DFT results

interstitial H in amorphous In-Ga oxide (In:Ga = 1:2) (mean over 5 sites with 2 Ga around the site) was studied in HSE06 (remark: a learned potential made the glass; not checked against measurements; in r2SCAN it would probably ionise first at some sites), where its lowest barrier for a single H hop between metal atoms, charge state -1 equals 1.19 eV.